Relaxed structures from a DFT study of a free-standing 3.02 nm thick (0001) film of MoP (P-6m2); 19 atomic layers, both faces Mo-terminated, with 5.5 F atoms/nm² adsorbed in an ordered layer on the top face

They can include metastable forms, forms that only their symmetry keeps from distorting, and reference structures, such as a clean host or a free molecule. Many lattices were held, and may come from another functional.

A film (1 F, 20 Mo and 18 P atoms), relaxed in PBEsol:
39
Lattice="4.8539 2.8024 0 -1.618 2.8024 0 0 0 43.6" pbc="T T F"
Mo -0.002 0.009 7.69
Mo 1.618 2.814 7.689
P 1.616 0.945 9.071
P 3.235 3.746 9.073
Mo 0 0.011 10.736
Mo 1.616 2.814 10.736
P 1.616 0.946 12.302
P 3.234 3.748 12.302
Mo -0.001 0.012 13.9
Mo 1.617 2.814 13.901
P 1.615 0.945 15.48
P 3.233 3.747 15.48
Mo -0.003 0.011 17.06
Mo 1.615 2.813 17.06
P 1.614 0.944 18.642
P 3.231 3.747 18.642
Mo -0.005 0.01 20.218
Mo 1.613 2.811 20.218
P 1.611 0.943 21.796
P 3.229 3.746 21.795
Mo 1.609 2.811 23.372
Mo 4.845 2.81 23.373
P 1.607 0.942 24.946
P 3.225 3.744 24.948
Mo 1.603 2.809 26.528
Mo 4.842 2.81 26.529
P 1.603 0.941 28.106
P 3.218 3.741 28.104
Mo 1.598 2.806 29.689
Mo 4.836 2.807 29.685
P 1.589 0.934 31.283
P 3.223 3.744 31.276
Mo 1.62 2.82 32.851
Mo 4.809 2.792 32.858
P 1.597 0.939 34.403
P 3.213 3.739 34.587
Mo 0.077 0.062 35.922
Mo 1.52 2.763 35.907
F 1.607 0.956 37.321

A film (1 F, 20 Mo and 18 P atoms), relaxed in PBEsol:
39
Lattice="4.8539 2.8024 0 -1.618 2.8024 0 0 0 43.6" pbc="T T F"
Mo -0.001 0.012 7.686
Mo 1.617 2.814 7.686
P 1.617 0.945 9.07
P 3.235 3.748 9.07
Mo -0.001 0.012 10.734
Mo 1.617 2.814 10.734
P 1.617 0.946 12.299
P 3.235 3.748 12.3
Mo -0.001 0.011 13.898
Mo 1.617 2.814 13.898
P 1.615 0.944 15.478
P 3.233 3.747 15.479
Mo -0.003 0.01 17.058
Mo 1.615 2.813 17.059
P 1.614 0.944 18.64
P 3.232 3.746 18.64
Mo -0.006 0.009 20.216
Mo 1.613 2.812 20.216
P 1.611 0.942 21.793
P 3.229 3.745 21.794
Mo 1.609 2.809 23.371
Mo 4.846 2.81 23.37
P 1.607 0.94 24.945
P 3.225 3.742 24.945
Mo 1.606 2.808 26.528
Mo 4.842 2.807 26.526
P 1.602 0.937 28.102
P 3.224 3.741 28.106
Mo 1.602 2.805 29.686
Mo 4.841 2.807 29.684
P 1.615 0.945 31.285
P 3.205 3.731 31.278
Mo 0.009 0.017 32.826
Mo 1.582 2.793 32.871
P 3.243 3.752 34.378
P 1.553 0.909 34.63
Mo 4.633 2.687 35.881
Mo 1.786 2.911 35.926
F 3.259 1.893 37.395

A film (1 F, 20 Mo and 18 P atoms), relaxed in r2SCAN:
39
Lattice="4.8539 2.8024 0 -1.618 2.8024 0 0 0 43.6" pbc="T T F"
Mo -0.005 0.009 7.566
Mo 1.613 2.812 7.566
P 1.613 0.943 8.958
P 3.231 3.746 8.958
Mo -0.005 0.009 10.644
Mo 1.613 2.812 10.644
P 1.613 0.943 12.22
P 3.231 3.746 12.22
Mo -0.005 0.009 13.832
Mo 1.613 2.812 13.832
P 1.613 0.943 15.427
P 3.231 3.746 15.427
Mo -0.005 0.009 17.018
Mo 1.613 2.811 17.018
P 1.613 0.943 18.613
P 3.231 3.745 18.614
Mo -0.005 0.009 20.201
Mo 1.613 2.811 20.2
P 1.613 0.943 21.791
P 3.231 3.746 21.791
Mo -0.005 0.009 23.382
Mo 1.613 2.811 23.382
P 1.613 0.943 24.967
P 3.231 3.746 24.968
Mo 1.612 2.811 26.565
Mo 4.847 2.81 26.562
P 1.609 0.941 28.149
P 3.23 3.745 28.152
Mo 1.609 2.809 29.75
Mo 4.847 2.811 29.742
P 3.216 3.737 31.344
P 1.62 0.948 31.361
Mo 0.008 0.016 32.909
Mo 1.599 2.804 32.958
P 3.256 3.76 34.479
P 1.556 0.91 34.734
Mo 4.638 2.69 35.988
Mo 1.81 2.925 36.04
F 3.174 1.844 37.507

A film (1 F, 20 Mo and 18 P atoms), relaxed in PBEsol:
39
Lattice="4.8539 2.8024 0 -1.618 2.8024 0 0 0 43.6" pbc="T T F"
Mo -0.002 0.011 7.695
Mo 1.618 2.814 7.695
P 1.617 0.945 9.077
P 3.235 3.748 9.079
Mo 0 0.012 10.743
Mo 1.617 2.814 10.743
P 1.617 0.946 12.309
P 3.235 3.748 12.309
Mo -0.001 0.011 13.908
Mo 1.617 2.814 13.908
P 1.615 0.944 15.488
P 3.233 3.747 15.487
Mo -0.002 0.01 17.068
Mo 1.616 2.813 17.068
P 1.616 0.945 18.648
P 3.234 3.747 18.648
Mo -0.001 0.011 20.224
Mo 1.617 2.813 20.225
P 1.617 0.945 21.802
P 3.235 3.748 21.801
Mo 0 0.012 23.379
Mo 1.618 2.814 23.38
P 1.617 0.945 24.955
P 3.235 3.748 24.955
Mo 0 0.012 26.534
Mo 1.618 2.814 26.534
P 1.618 0.946 28.115
P 3.237 3.749 28.115
Mo 0.002 0.013 29.694
Mo 1.619 2.815 29.691
P 1.624 0.95 31.292
P 3.232 3.746 31.289
Mo 0.006 0.015 32.85
Mo 1.617 2.813 32.859
P 1.596 0.933 34.536
P 3.255 3.76 34.492
Mo 1.656 2.836 35.89
Mo 4.808 2.788 35.992
F 4.766 2.763 37.883

A film (1 F, 20 Mo and 18 P atoms), relaxed in r2SCAN:
39
Lattice="4.8539 2.8024 0 -1.618 2.8024 0 0 0 43.6" pbc="T T F"
Mo -0.002 0.011 7.573
Mo 1.616 2.813 7.573
P 1.616 0.945 8.965
P 3.234 3.747 8.965
Mo -0.001 0.011 10.651
Mo 1.617 2.814 10.651
P 1.617 0.945 12.227
P 3.235 3.748 12.227
Mo -0.001 0.011 13.839
Mo 1.617 2.814 13.839
P 1.617 0.946 15.433
P 3.235 3.748 15.433
Mo 0 0.011 17.025
Mo 1.617 2.814 17.025
P 1.618 0.946 18.619
P 3.236 3.748 18.619
Mo 0 0.012 20.207
Mo 1.618 2.814 20.207
P 1.618 0.946 21.797
P 3.236 3.748 21.798
Mo 0 0.012 23.388
Mo 1.618 2.814 23.388
P 1.618 0.946 24.976
P 3.236 3.748 24.975
Mo 0 0.012 26.57
Mo 1.618 2.814 26.57
P 1.618 0.946 28.163
P 3.236 3.749 28.162
Mo 0.001 0.012 29.757
Mo 1.618 2.814 29.754
P 1.624 0.949 31.371
P 3.232 3.746 31.366
Mo 0.005 0.015 32.94
Mo 1.617 2.814 32.945
P 3.255 3.759 34.596
P 1.599 0.935 34.654
Mo 1.667 2.843 36.006
Mo 4.798 2.782 36.101
F 4.754 2.756 38.003
